DFT results

Formula & Space group & Theory & Remark & Energy of formation [eV/atom] \\
\hline
TiWCo5RuAl4 & Pmmm & PET-OMat-S (machine-learned potential) & - & -0.4 \\
orthorhombic BaMgAuGa₂ intermetallic & Imm2 & LDA & doubtful: it includes the strain energy of another functional's geometry & -0.5 \\